DFT results

When SnV2(PO4)3 in C2 is calculated with r²SCAN+U, the energy above hull is 54 meV/atom, the density is 3.56 g/cm³ and the formation energy with spin-orbit coupling is -2.404 eV/atom. We ran r²SCAN+rVV10 on Rb4Ac3PuTe8 in R-3m and found that its energy above hull is 6 meV/atom, its cohesive energy is 4.09 eV/atom, its density is 5.67 g/cm³ and its formation energy with spin-orbit coupling is -1.667 eV/atom.